Compound & Symmetry & Theory & Lattice constant a [Å] & Lattice constant c [Å] \\
\hline
HoMn₉Ge₂ & I4₁/amd & PBE & 9.911 & 6.371 \\